Simulation summary

Neutral gold on the zirconium site in trigonal Zr3RhNiAuZn3 [No. 143] (calculated in a cell of 27 atoms) was studied in r²SCAN+rVV10, where its near-Fermi-level density of states (DOS, window half-width ≈ 0.4 eV) equals 0.590 states/eV per atom.